r2SCAN gives Ba2 Ir1 O4 (I4/mmm) a colour CIELAB (L*) of 48, a colour CIELAB (a*) of -4, a colour CIELAB (b*) of 3 and a colour CIELAB (C*) of 5.